- LiBC5 (010) surface (No. 38), slab thickness = 3.8 Å: PET-OMAD-S (machine-learned potential) specific surface energy 3.71 J/m²
- VTaC2 (11-20) surface (No. 166), slab thickness = 4.6 Å: DFT (PBE) specific surface energy 3.27 J/m²
- Hf3ZrO4S2Te2 (No. 1): DFT (PBE) directionally averaged hole effective mass (harmonic mean) 0.650 m_0
- AgAl6 (No. 148): revPBE DOS within ~0.2 eV of E_F 0.358 states/eV per atom
- Ca3CdN2I2 (No. 35): PET-OMat-S (machine-learned potential) cell volume per atom 29.4 A^3/atom
- In2GaAlO6 (R3): TPSS (remark: doubtful: it includes the strain energy of another functional's geometry) formation enthalpy -2.03 eV atom⁻¹
- LaAlSi (No. 109), neutral lanthanum antisite on the aluminum site, 30-atom supercell, referenced to the pure elements: AM05 (remark: doubtful: it includes the strain energy of another functional's geometry) formation enthalpy 2.18 eV
- ordered Ge0.5Si0.5P (No. 8), 2D sheet, 1-layer: r²SCAN+D3(BJ)-ATM (remark: doubtful) cleavage energy E_cl 0.34 J/m²
- Ag2Cr3S6Te (No. 189): MACE-MPA-0 (machine-learned potential) cell volume per atom 17.6 A^3/atom
- ordered PbS0.75Se0.25 (11-20) surface (No. 166), slab thickness = 10.5 Å: DFT (PBE) ionization potential 4.31 eV
- CoNiSi4 (R-3m), neutral Co interstitial, 24-atom cell, from the pure elements: SCAN (remark: doubtful: it includes the strain energy of another functional's geometry) formation enthalpy 0.14 eV
- 6H-zinc monosulfide (10-10) surface (No. 186), slab thickness = 10.9 Å: DFT (PBEsol) ionization potential 5.14 eV [experiment: ZnS (phase not stated): ionisation energy = 7.6 eV]
- SnSiGe2S4Se4 (No. 6), neutral tin antisite on the sulfur site (next to 2 Ge and 1 Si), 24-site supercell: DFT-LDA DOS within ~0.4 eV of E_F 0.240 states/eV per atom
- ordered SnS1.5Se0.5 (No. 8), 2D sheet, 1-layer: HSE06@PBE (remark: doubtful) ionization potential 6.76 eV
- silver tantalate (AgTaO3) (No. 167), (11-20) face, slab thickness = 5.5 Å: DFT (PBEsol) theoretical E_g (direct) 2.467 eV
- SnPbSi3CGe4 (Cm): r2SCAN meta-GGA DOS within ~0.2 eV of E_F 0.115 states/eV per atom
- TiSn3Se8 (No. 12): PBE+D3(BJ) a-axis lattice constant 24.23 angstrom, b 3.769 angstrom, lattice constant c 6.637 angstrom, conventional unit-cell parameter β 105.9 °
- trirutile magnesium ditantalate (001) surface, slab thickness = 18.4 Å: DFT (PBEsol) specific surface energy 2.24 J/m²
- calcium boride (CaB6) (No. 221), (110) face, slab thickness = 8.8 Å: r2SCAN meta-GGA nearest-neighbor distance averaged over all atoms 1.852 angstrom, slab thickness between the outermost nuclei 7.562 angstrom, closest atom–atom distance 1.636 angstrom
- Ge3ZnO4 (No. 65): DFT (PBE) D_calc 5.718 g/cm^3, nearest-neighbor distance averaged over all atoms 2.276 angstrom, a-axis lattice constant 6.610 angstrom, b 9.310 angstrom, lattice constant c 3.278 angstrom, average nearest-neighbor distance around Ge (CN = 6) 2.362 angstrom
- tetragonal diplatinum silicide, germanium-on-silicon substitution, sublattice concentration 1/8: PET-OMAD-S (machine-learned potential) (remark: doubtful) energy of substitution 1.08 eV
- GeBiSbTe4 (No. 11): GLLB-SC theoretical E_g (direct) 0.721 eV [experiment: GeBiSbTe4 (trigonal, R-3m): band gap = 0.2 eV]
- ordered InP0.5As0.5 (11-20) surface (No. 160), slab thickness = 10.6 Å: HSE06 hybrid DFT conduction band minimum below the vacuum level 3.88 eV
- Hg4ZnCdTe6 (No. 5): DFT (PBE) theoretical E_gap 0.68 eV